How well do first-principles methods describe Cs2Hg3Sn2S8 (P-1)?

Density. Calculations give 4.942 g/cm³ with r²SCAN, 4.7 g/cm³ with HSE06 and 5.19 g/cm³ with r2SCAN+rVV10. Experiment gives 5.207 g/cm³ (triclinic, calculated from X-ray cell).